Computed values

MgCdPbHgSe4 (I-4); hybrid DFT (HSE06) (remark: doubtful: the cell and its end members may not have kept one structure); E_mix (ref. MgCd2HgSe4 and MgPb2HgSe4, both I-42m) 5.247 meV per atom